{"compound": "unsupported (101) nanosheet comprising 6 cationic layers of t-HfO₂ (P42/nmc)", "system": "indexed on a 3.6 × 3.6 × 5.2 Å cell, bare, doped with 2 Al for Hf and 1 O vacancy per 45 Å² cell, dopants in the middle layers", "method": "r²SCAN+rVV10", "remark": "not checked against measurements; the doped film is only metastable", "site-averaged aluminum effective coordination number": 4.0, "average Al–ligand distance in the first coordination shell [angstrom]": 1.801, "⟨q_Bader⟩ of Al [e]": 2.49, "Al–Al nearest-neighbour separation [angstrom]": 5.39, "distance from the O vacancy to the nearest Al atom [angstrom]": 2.66, "mean change in the vectors of bonds distant from the dopant sites [angstrom]": 0.13}